[GGA-PBE] rhombohedral PbSnSeTe(112̄0) surface (R3m, rhombohedral), 6.6 Å thick: electron affinity = 4.00 eV